Within HSE06 hybrid DFT, Ca₂Pd₅Au₄ (Fmmm) is found to have a calculated band-gap energy of 0.00 eV.
Within HSE06 hybrid DFT, Y₃Ga₅SiO₁₄ (P3) is found to have a calculated band-gap energy of 5.46 eV.